First-principles data

When MnPb₄S₂Te₃ in I4mm, #107 is calculated with PET-OMat-S (machine-learned potential) (remark: without LO-TO splitting), the highest zone-center phonon is 199 cm-1. We ran DFT (PBEsol) on higher manganese silicide Mn₄Si₇ ([001] axis strained uniaxially by +0.8%) (remark: without LO-TO splitting) and found that its highest zone-center phonon is 539 cm-1. When C₆H₁₆ClN in P31c, #159 (pressure: 2 GPa) is calculated with CHGNet 0.3.0+D3(BJ) (machine-learned potential) (remark: without LO-TO splitting), the highest zone-center phonon is 2990 cm-1. When CoNiCu₅ in Cm, #8 is calculated with PET-OMat-S (machine-learned potential) (remark: without LO-TO splitting), the highest zone-center phonon is 264 cm-1. When Au₉CuNi₂ in Cmmm, #65 is calculated with EAM (force field) (remark: without LO-TO splitting), the highest zone-center phonon is 189 cm-1. When TiRuRhTl in F4̄3m, #216 is calculated with PET-OMat-S (machine-learned potential) (remark: without LO-TO splitting), the highest zone-center phonon is 182 cm-1. We ran PET-MAD-S 1.6 (machine-learned potential) on InB₂NSb₂ in P3m1, #156 (remark: without LO-TO splitting) and found that its highest zone-center phonon is 914 cm-1. We ran MACE-MPA-0 (machine-learned potential) on Ga₃Cd₂ in R3̄m, #166 (remark: without LO-TO splitting) and found that its highest zone-center phonon is 112 cm-1. We ran HSE06 hybrid DFT on CuAuAgSn2 in P3m1 (remark: without LO-TO splitting) and found that its highest zone-center phonon is 180 cm-1. We ran DFT (PBEsol) on KLuTe₂ in P6₃/mmc, #194 (remark: without LO-TO splitting) and found that its highest zone-center phonon is 162 cm-1. When TaW₆Ru in P4/mmm, #123 is calculated with DFT (PBEsol) (remark: without LO-TO splitting), the highest zone-center phonon is 221 cm-1. When Cu₂CaSiS₃Se in Cm, #8 is calculated with MACE-MPA-0 (machine-learned potential) (remark: without LO-TO splitting), the highest zone-center phonon is 485 cm-1.